First-principles data

## bare monoclinic HfO2(-111), band of the rock of CH3 bonded to Si (mixed with the antisymmetric Si-C stretch of CH3 bonded to Si; the 3rd highest in wavenumber of 3 such; 3 modes per cell) at the reacting site after the step SiMe3Cl → SiMe3* + Cl*, 1.3 nm² cell
r²SCAN+rVV10 results
remark: such values missed their lab check in r2SCAN+rVV10; the product may have lower forms
lower end of the band's harmonic frequency range: 670 1/cm
harmonic wavenumber of the highest mode in the band: 694 1/cm

## (0001) surface of β-Si3N4 bearing 6.0 NH2 and 6.0 NH per square nanometer, band of the rock of NH2 bonded to Si (mixed with the motion of the slab's own bonds; 7 modes per cell) at the reacting site before the step N-H* + HfI4 → N-HfI3* + HI, 1.5 nm² supercell
r²SCAN+rVV10 results
remark: such values missed their lab check in r2SCAN+rVV10
lower end of the band's harmonic frequency range: 869 1/cm
harmonic wavenumber of the highest mode in the band: 908 1/cm
vibrational wavenumber (harmonic, probing field normal to the surface): 900 1/cm
harmonic wavenumber for an electric field parallel to the surface: 877 1/cm